ordered Na$_{0.5}$Li$_{1.5}$ZrS$_{3}$ (space group C2/m, no. 12) by DFT-HSE06 -> calculated E$_{g}$ 2.1 eV